First-principles data

HSE06 + spin-orbit coupling predicts that SbAsS3 (Pnma) has an intrinsic electrical conductivity divided by the relaxation time at 900 K of 0.00011 ×10¹⁸ per Ω m s.
r²SCAN and r²SCAN+rVV10 predicts that Sr2SiSe2S2 (P21/m) has an electronic contribution to the dielectric constant of 4.84, an ionic permittivity of 10.8, a RI of 2.20, a linear birefringence of 0.033, a sub-gap reflectivity R of 0.141 and an electronic polarizability volume of 24.0 Å³ per formula unit.
r2SCAN meta-GGA predicts that Ca2SnO4 (Cmce) (remark: has imaginary modes; without LO-TO splitting) has a highest-frequency Γ mode without LO–TO splitting of 753 cm^-1.
r2SCAN meta-GGA gives Cu2InAlSe3S (P1) (remark: signs depend on the cell's orientation) an electro-optic coefficient r52 of -1.86 pm/V, an electro-optic coefficient r63 of -1.80 pm/V, an electro-optic coefficient r41 of -1.79 pm/V, an electro-optic coefficient r23 of 1.56 pm/V, an electro-optic coefficient r42 of 1.52 pm/V and an electro-optic coefficient r51 of -1.08 pm/V.
HSE06 + spin-orbit coupling gives holes in trigonal Te (P3121) a thermoelectric power at 600 K and a carrier density of 1e+18 cm⁻³ of 402 uV/K, a thermoelectric power at 600 K and a carrier density of 1e+19 cm⁻³ of 310 uV/K, a thermoelectric power at 600 K and a carrier density of 1e+20 cm⁻³ of 188 uV/K and a thermoelectric power at 600 K and a carrier density of 1e+21 cm⁻³ of 80 uV/K.
r2SCAN meta-GGA predicts that O3-KCrS2 (calculated at 300 K) has a median speed of the phonons responsible for heat conduction along the hardest heat-flow direction of 1.9 km s⁻¹ and a κ-weighted median phonon lifetime for transport along the least conductive direction of 9.5 ps.
r2SCAN meta-GGA gives TlZnPO4 (P21) an elastic stiffness C46 of 2.5 GPa.
r²SCAN + spin-orbit coupling gives hole transport in Sn4SeS3 (Pm) (remark: The undoped crystal's own electrons and holes change the coefficient by 10 μV/K or more up to 10¹⁸ per cm³ at 900 K, and the second set's often at heavier doping and lower temperature too. Those values hang on the gap, and on giving electrons and holes the same relaxation time. r2SCAN usually makes a gap too narrow. HSE06 gives these bands a gap of 0.99 eV) a thermoelectric power at 900 K and a carrier density of 1e+18 cm⁻³ of 382 uV/K, a thermoelectric power at 900 K and a carrier density of 1e+19 cm⁻³ of 400 uV/K, a thermoelectric power at 900 K and a carrier density of 1e+20 cm⁻³ of 211 uV/K and a thermoelectric power at 900 K and a carrier density of 1e+21 cm⁻³ of 98 uV/K.
HSE06 + spin-orbit coupling predicts that electron carriers in C14H26CdN2O12 (P-1) (remark: The electrons are so heavy that they may hop rather than move in bands, which the calculation assumes) has a peak relaxation-time-normalized power factor at 300 K of 6.1 ×10¹⁰ W/(m K² s), a peak relaxation-time-normalized power factor at 600 K of 6.4 ×10¹⁰ W/(m K² s) and a peak relaxation-time-normalized power factor at 900 K of 5.3 ×10¹⁰ W/(m K² s).
r2SCAN meta-GGA gives Al5O6(BO3) (Cmc21) an αe of 2.09, a polaronic binding energy of a conduction electron of 194 meV, an electron-polaron mass m_pol of 0.75 mₑ, a Fröhlich coupling constant α for holes of 10.8 and a mean longitudinal optical phonon energy of 90 meV.
r2SCAN meta-GGA predicts that RbLiF2 (C2/c) has a F rms displacement from equilibrium along a, ⟨u_a²⟩^(1/2), at 298 K of 0.145 angstrom, an rms displacement of F along the b axis at 298 K of 0.154 angstrom and an rms displacement of F along c at 298 K of 0.137 angstrom.
r²SCAN + spin-orbit coupling gives hole transport in WMoS4 (Cmm2) (remark: The undoped crystal's own electrons and holes change the coefficient by 10 μV/K or more up to 10¹⁸ per cm³ at 900 K, and the second set's often at heavier doping and lower temperature too. Those values hang on the gap, and on giving electrons and holes the same relaxation time. r2SCAN usually makes a gap too narrow. HSE06 gives these bands a gap of 1.49 eV) a peak relaxation-time-normalized power factor at 900 K with S at least 100 μV K⁻¹ in absolute value of 21 ×10¹⁰ W/(m K² s).